Q: What does DFT-r2SCAN give for MgIn2O4 (Imma)?
A: The density is 6.03 g/cm³, the energy above competing phases is 33 meV/atom and the cohesive energy is 4.68 eV/atom.

Q: What does r2SCAN+rVV10 give for perovskite YVO₃ (Pnma)?
A: The density is 5.60 g/cm³, the energy above competing phases is -53 meV/atom and the cohesive energy is 6.93 eV/atom.

Q: What does DFT-r2SCAN give for triclinic copper tungstate?
A: The density is 7.74 g/cm³, the energy above competing phases is 4 meV/atom and the cohesive energy is 5.67 eV/atom.
As measured, it has a density of 7.79 g/cm³ (distorted wolframite, single crystal, X-ray density, X-ray diffraction).

Q: What does DFT-r2SCAN give for the yttrium germanide Y₅Ge₄ (Cmce)?
A: The density is 5.57 g/cm³, the energy above competing phases is 10 meV/atom, the cohesive energy is 5.01 eV/atom and the states at Fermi level is 0.43 per eV per atom.

Task: estimate the DFT-r2SCAN result for L11 PdPt (R-3m).
Answer: density 16.58 g/cm³, energy above competing phases -4 meV/atom, cohesive energy 4.93 eV/atom and states at Fermi level 1.62 per eV per atom

Q: What does r2SCAN+rVV10 give for intermetallic La₂MgCu₂ (P4/mbm)?
A: The density is 5.87 g/cm³, the energy above competing phases is -3 meV/atom, the cohesive energy is 3.86 eV/atom and the states at Fermi level is 0.89 per eV per atom.

Task: estimate the DFT-r2SCAN result for BaLa2MnO5 (P4/mbm).
Answer: density 6.39 g/cm³ and cohesive energy 6.06 eV/atom

Task: estimate the DFT (LDA) result for the zirconium iridium silicide ZrIrSi (Pnma).
Answer: density 11.13 g/cm³, energy above competing phases -120 meV/atom and states at Fermi level 0.60 per eV per atom

Task: estimate the DFT-r2SCAN result for Heusler LaCu₂In (NSP calculation).
Answer: density 7.86 g/cm³, cohesive energy 3.82 eV/atom and states at Fermi level 0.353 per eV per atom

Task: estimate the DFT-r2SCAN result for the ruthenium titanium germanide Ru₂TiGe (Fm3̄m).
Answer: density 9.73 g/cm³, energy above competing phases -208 meV/atom and cohesive energy 6.05 eV/atom

Task: estimate the DFT-r2SCAN result for the erbium nickel boride ErNi₄B (P6/mmm).
Answer: density 9.57 g/cm³, energy above competing phases -21 meV/atom and states at Fermi level 0.37 per eV per atom

Task: estimate the DFT-r2SCAN result for CaBiO₂Cl (P2₁/m).
Answer: density 5.31 g/cm³, energy above competing phases -63 meV/atom and cohesive energy 4.50 eV/atom